Calculated properties

PBE run on cubic Si₄Ge₃C in P4̄3m, neutral carbon antisite on the silicon site, 32-atom host supercell finished: density of states within about 0.4 eV of the Fermi energy = 0.125 states/eV per atom